DFT results

hydroxylated (101) face of α-cristobalite SiO$_2$ with 4.9 OH nm⁻² present as single silanols, band of the free O-H stretch of hydrogen-bonded OH2 bonded to Mg (one mode per cell) at the reacting site before the step Mg-O-H* + Hf(NMe2)4 → Mg-O-Hf(NMe2)3* + HNMe2 (earlier: MgCp2 binds at O-H and loses Cp as CpH, then H2O replaces the grafted group's Cp with OH, releasing CpH), slab model with a cell area of 1.6 nm²
functional: rev-vdW-DF2
remark: not checked against measurements; other bonds also changed, which the equation doesn't show
IR intensity per cell with the field normal to the surface: 34 km/mol